| Compound | System | Theory | Remark | Quadrupole coupling C_Q of ⁷¹Ga [MHz] | Field-gradient asymmetry η |
|---|---|---|---|---|---|
| low-density amorphous structure of InGaZnO4 at 5.53 grams per cubic centimetre | Ga atom (bonded to 4 O; 3.95 Å from the defect) at an O vacancy (charge +2; the missing O was bonded to 2 In and 1 Ga; nearest metals In at 2.2 Å, Ga at 2.3 Å, In at 2.4 Å, In at 3.3 Å and Ga at 3.6 Å) | r2SCAN | such values missed their lab check; a learned potential made the glass; the sign means little, as η is near 1 | -10.2 | 0.94 |